First-principles data

We ran PBEsol ΔSCF on r2SCAN geometries on the Sn$_{\mathrm{Hf}}$-Sn$_{\mathrm{Hf}}$ associate in monoclinic HfO$_{2}$ in P2$_{1}$/c, #14 (charge -2, atom: Sn with 7 O at 2.16 to 2.63 Å, part of the defect) (remark: such values missed their lab check, which had only other elements) and found that its core-level Sn 3d binding-energy shift (relative to Sn on Hf's site at charge 0) is -2.10 eV.
We ran HSE06 on the Ge$_{\mathrm{Al}}$-Zr$_{\mathrm{Al}}$ associate in wurtzite AlN (charge +1, spin 1/2, about Cs symmetry, nucleus: Zr with 5 N at 2.04 to 2.71 Å, part of the defect and with the most spin) (remark: this charge is never the stable one) and found that its net spin on the atom (in its Voronoi cell) is 0.605 electrons, its net s spin on the atom (in its PAW sphere) is 0.042 electrons, its net p spin on the atom (in its PAW sphere) is -0.001 electrons, its net d spin on the atom (in its PAW sphere) is 0.412 electrons and its net f spin on the atom (in its PAW sphere) is 0.001 electrons.
When the reaction N2H4 → NHNH2* + H* (dissociative adsorption) on bare Cu(100) (1.01 nm² cell) is calculated with r2SCAN+rVV10 (remark: not checked against measurements), the adsorption energy before reaction (negative if bound) is -1.22 eV and the reaction energy (from the separated reactants to the product) is -1.26 eV.
When an O atom (bonded to 1 In and 2 Ga; 3.16 Å from the defect) at an O vacancy holding two H (charge 0; as two H on metals; the missing O was bonded to 1 In and 2 Zn; nearest metals Zn at 2.0 Å, In at 2.0 Å, Zn at 2.3 Å, In at 3.2 Å and Ga at 3.5 Å) in amorphous In-Ga-Zn-O (In:Ga:Zn = 3:1:2) is calculated with HSE06 on r2SCAN geometries (remark: such values missed their lab check; a learned potential made the glass), the quadrupole coupling C_Q of ¹⁷O is 5.40 MHz.
We ran rev-vdW-DF2 on the reaction CO* → C* + O* on Al/Co-terminated CoAl(110) precovered with 6.6 O per nm² (simulation cell of 0.91 nm² in the surface plane) (remark: this method missed its lab check on clean surfaces' barriers; the program warned about an electronic state) and found that its activation barrier from the adsorbed reactant is 1.61 eV.
We ran B3LYP-D4/C-PCM on the rupture of the Si–Br bond of the post-halogen-etch silicon model cluster Si(SiH$_{3}$)$_{3}$–Br by HF(aq) (4 additional explicit H₂O, etchant at 1 mol L⁻¹, associative reaction path) (remark: this method missed its lab check; rough, as its top isn't a saddle) and found that its Gibbs energy rise at 25 °C (between the two points that set ωB97M-V's barrier) is 37.7 kJ/mol.
When interstitial oxygen near the SiO$_{2}$/Si(111) heterointerface (0.5 Å on the Si side of interface 2, coordinated by 2 Si at charge 0 and by 2 Si at charge -2) is calculated with HSE06 (remark: one site in one model; one charge is only metastable; its depth differs with its charge; this method missed its lab check; includes rebonding), the mass-weighted displacement ΔQ between the charge states (0/-2) is 8.5 amu^½ Å.
We ran rev-vdW-DF2//r2SCAN+rVV10 on the reaction O-H* + O-SnMe(NMe2)2* → (O)2SnMe(NMe2)* + HNMe2 (later ligand exchange; following O-H* + SnMe(NMe2)3 → O-SnMe(NMe2)2* + HNMe2; the grafted Sn is bonded to one O and one OH of the surface) on hydroxylated rutile-SnO$_{2}$(110) carrying 4.7 terminal OH nm⁻² and 4.7 bridging OH nm⁻² (1.29 nm² slab cell) (remark: not checked against measurements; other bonds change too; sensitive to the slab's thickness) and found that its reaction energy (to the separated products) is 0.73 eV, its reaction energy (to the adsorbed products, before desorption) is -0.07 eV and its desorption energy of the gaseous product is 0.80 eV.